Computed values

Formula, Space group, System, Theory, Remark, Result
aqueous cleavage of the Si-O bond of Si(CH=CH2)(OH)2-OSiH3 (a cluster model of a low-k film or a silane's monolayer) by H3PO4, -, "extra explicit waters: 3, etchant: 1 M, mechanism: associative", ωB97M-V/C-PCM//B3LYP-D4, "this method missed its lab check; in ωB97M-V/SMD it lies below a neighboring minimum, so is no barrier from that side", "Gibbs energy of the third transition state relative to the separated reactants (Si-O breaks, 25 °C) 59.9 kJ/mol"
GaN, -, "diffusion of interstitial F, path: the lowest for long-range travel along one line, charge -1", HSE06 hybrid DFT, a rival form or path lies close; not checked against measurements, lowest principal value of the saddle's elastic dipole less the ground state's orientation average (positive if it expands the crystal) -9.7 eV; middle principal value of the saddle's elastic dipole less the ground state's orientation average (positive if it expands the crystal) 9.2 eV; highest principal value of the saddle's elastic dipole less the ground state's orientation average (positive if it expands the crystal) 9.2 eV
gas-phase reaction Mo(OMe)4 → MoH(OMe)3 + HCHO, -, -, CCSD(T)//PBE0-D3(BJ), not checked against measurements; a ground state's spin is unsure, reaction enthalpy at 298 K 140.2 kJ/mol
H₂O on the bare (111) surface of bixbyite Y₂O₃, -, "coverage 0.52 × 10¹⁴ cm⁻², molecular state", r²SCAN+rVV10, "at best metastable, as a reacted form is lower in r2SCAN+rVV10", deformation energy of the surface 0.10 eV; deformation energy of the adsorbate 0.11 eV; interaction energy of the deformed adsorbate and surface -1.24 eV; nonlocal dispersion term of the adsorption energy -0.10 eV; zero-point energy change on adsorption 0.06 eV; highest harmonic wavenumber of the adsorbate 3866 cm-1
gas-phase bond fission of AsO₂I yielding AsOI + O, -, -, B2GP-PLYP-D3(BJ)//ωB97X-D3(BJ), not checked against measurements, bond dissociation energy at 0 K 2.97 eV
C₂H₆ adsorbate on non-crystalline SiO₂ with an areal density of 4.1 OH groups per nm², -, "coverage 0.69 × 10¹⁴ cm⁻², molecular state", r²SCAN+rVV10, "one small patch, and a learned potential made the glass; the surface is metastable, as it has a lower form", net Bader charge on the adsorbate 0.01 e; vacuum level shift on adsorption -0.02 eV
amorphous InGaZnO₄, -, "O atom (bonded to 1 In, 1 Ga and 2 Zn; 3.85 Å from the defect) at an O vacancy holding two H (charge 0; as two H on metals; the missing O was bonded to 1 In and 2 Ga; nearest metals Ga at 2.0 Å, Ga at 2.0 Å, In at 2.4 Å, Zn at 2.9 Å and Zn at 3.0 Å)", LAK on r²SCAN geometries, such values missed their lab check; a learned potential made the glass, quadrupole coupling C_Q of ¹⁷O -2.08 MHz
a free-standing (001) film of 6 cation layers cut from polar orthorhombic (Pca21) Hf0.5Zr0.5O2, -, "polar axis c, Hf and Zr in alternate planes, 1×2 cell, with 3 × (F⁻ added on the positive face and O replaced by F on the negative face) per 53 Å² cell", r²SCAN+rVV10, not checked against measurements, energy of the crystal that it was cut from relative to the bulk monoclinic (P21/c) phase 39.3 meV per cation
LaCuSb2, P4/nmm, r2SCAN structure, PBEsol + Boltzmann transport with a constant mean free path, "the same calculation in r2SCAN missed its lab check; without dispersion, so weakly bound layers or chains may lie too far apart; the mean Hall coefficient's sign depends on the scattering that is assumed; so anisotropic that a polycrystal's value can lie far from the mean", ordinary weak-field Hall coefficient at 295 K (negative if electron-like) (field along a) 11.9 ×10⁻¹⁰ m³/C; ordinary weak-field Hall coefficient at 295 K (negative if electron-like) (field along c) 5.32 ×10⁻¹⁰ m³/C; ordinary weak-field Hall coefficient at 295 K (negative if electron-like) (averaged over directions) 9.68 ×10⁻¹⁰ m³/C
180° DW on (100) in tetragonal PbTiO₃, -, both lattice directions normal to the polar axis strained by +1%, r²SCAN+rVV10, not checked against measurements, "calculated band gap (of a single domain, on the supercell's k-mesh) 2.03 eV; calculated band gap (with the walls, on the supercell's k-mesh) 2.12 eV; valence band edge relative to a single domain's -0.04 eV; conduction band edge relative to a single domain's 0.05 eV"
hydrogen interstitial (H_i) in amorphous In-Zn oxide with In:Zn = 1:1, -, "162-atom cell, configuration 2, Fermi energy at the conduction band edge, ½H₂ reference", DD-PBE0, a learned potential made the glass; not checked against measurements, "formation energy at the most stable site (charge +1) -1.07 eV; formation energy at the most stable site (charge -1, counting only the hydride at -1) 0.59 eV"
Hf substituting for one Co atom at a depth of 0.1 Å in Co/Si-terminated CoSi(100), -, -, rev-vdW-DF2, this method missed its lab check on pure metals; the clean slab may be magnetic, "substitution energy (Hf taken from solid Hf, Co returned to ferromagnetic solid Co) 0.71 eV"
amorphous In-Ga-O with In:Ga = 3:1, -, "In atom (bonded to 5 O at 2.05 to 2.30 Å), quenched sample no. 4, free of defects", r2SCAN meta-GGA, "such values missed their lab check, which had only other elements; a learned potential made the glass", quadrupole coupling C_Q of ¹¹⁵In -148 MHz; field-gradient asymmetry η 0.20
ion-pair production in the gas phase (e + Ru(CO)₃(PF₃) → CO⁺ + Ru(CO)₂(PF₃)⁻ + e), -, -, B2GP-PLYP-D3(BJ)//ωB97X-D3(BJ), not checked against measurements, thermochemical threshold energy at 0 K 13.68 eV
monoclinic HfO₂, -, "Tc atom occupying a Hf lattice site, total spin moment of 1 μB in the -4 charge state and 0 μB in the -5 charge state", r2SCAN meta-GGA, one charge is never the lowest (negative U); an unsure charge correction; the host also self-traps holes; such values missed their lab check, emission width at 0 K (hole capture at charge -5) 0.46 eV
CH₂CHCHCH₂* + O* → CH₂CHCCH₂* + OH* on Rh(211), -, -, RPBE//rev-vdW-DF2, not checked against measurements, reaction energy (each species adsorbed separately) 0.77 eV
CuAu-ordered Ga₀.₅Al₀.₅As, -, "Te atom occupying an As lattice site, ordered alloy", DD-RSH-CAM, a charge may not be stable; this method missed its lab check, transition level above valence band (+1/-1) 2.01 eV; transition level below conduction band (+1/-1) 0.02 eV
amorphous In-Ga-Zn oxide (In:Ga:Zn = 1:1:2), -, "In atom (bonded to 6 O; 3.74 Å from the defect) at an O vacancy (charge +2; the missing O was bonded to 1 In, 1 Ga and 2 Zn; nearest metals Zn at 1.7 Å, In at 2.3 Å, Ga at 2.5 Å, Zn at 3.1 Å and Zn at 3.3 Å)", HSE06 on r²SCAN geometries, "such values missed their lab check, which had only other elements; a learned potential made the glass; includes a lasting rearrangement of the glass", quadrupole coupling C_Q of ¹¹⁵In 78 MHz
uncovered (111) face of CoSi₂ with a terminal silicon–cobalt–silicon trilayer, -, "C atom (bonded to 3 H and N; one of 8 alike) of intact adsorbed Hf(NMe2)4, 0.91 nm⁻² coverage", r²SCAN ΔSCF on r²SCAN+rVV10 geometries, not checked against measurements, "core-level C 1s binding-energy shift (relative to C bonded to 3 H and N in gaseous Hf(NMe2)4, after adding the adsorbate-free surface's work function) -0.28 eV; initial-state part of the C 1s shift (relative to C bonded to 3 H and N in gaseous Hf(NMe2)4, after adding the adsorbate-free surface's work function) 1.83 eV; final-state (screening) part of the C 1s shift (relative to C bonded to 3 H and N in gaseous Hf(NMe2)4, after adding the adsorbate-free surface's work function) -2.11 eV"
gas-phase dissociation Y(vinyl)Cl2⁺ (rearranged) → Y(vinyl)Cl⁺ + Cl, -, -, ωB97M-V//ωB97X-D3(BJ), not checked against measurements, dissociation energy at 0 K 2.59 eV
OsAl, Pm-3m, "(001) top surface, current along [100], single crystal with fully diffuse surfaces", r²SCAN + a Boltzmann size-effect model, not checked against measurements; its bulk resistivity comes from a calculation that missed its lab check, square-wire resistivity at 295 K (5 nm wide) 13.8 μΩ cm; square-wire resistivity at 295 K (10 nm wide) 10.1 μΩ cm; square-wire resistivity at 295 K (20 nm wide) 8.17 μΩ cm
β-N₄Si₃, -, "O–O complex (O_N–O_N), N site (3 × Si, 1.73–1.74 Å), q = 0", r2SCAN meta-GGA, such values missed their lab check, "initial-state N 1s binding-energy shift from the perfect crystal (one atom 2.4 Å from the defect's centre) -0.17 eV; initial-state N 1s binding-energy shift from the perfect crystal (one atom 2.6 Å from the defect's centre) 0.08 eV; initial-state N 1s binding-energy shift from the perfect crystal (one atom 2.7 Å from the defect's centre) 0.18 eV; initial-state N 1s binding-energy shift from the perfect crystal (one atom 2.8 Å from the defect's centre, the lower in value of 2 sorts there) -0.13 eV; initial-state N 1s binding-energy shift from the perfect crystal (one atom 2.8 Å from the defect's centre, the higher in value of 2 sorts there) 0.24 eV; initial-state N 1s binding-energy shift from the perfect crystal (one atom 3.2 Å from the defect's centre) -0.13 eV"
"SiMe3Cl adsorbed on hydroxylated hexagonal La2O3(0001), with 10.0 OH per nm²", -, "coverage 0.83 per nm², intact", r²SCAN+rVV10, "one of several forms of this termination; the surface is metastable, as it has a lower form; at best metastable, as a reacted form is lower in r2SCAN+rVV10", deformation energy of the surface 0.05 eV; deformation energy of the adsorbate 0.01 eV; interaction energy of the deformed adsorbate and surface -0.66 eV; nonlocal dispersion term of the adsorption energy -0.34 eV
gas-phase ion-pair formation e⁻ + Nb(OMe) → Nb⁺ + OCH3⁻ + e⁻, -, -, ωB97M-V//ωB97X-D3(BJ), not checked against measurements; an atom's spin-orbit lowering may be too small, thermochemical threshold energy at 0 K 9.26 eV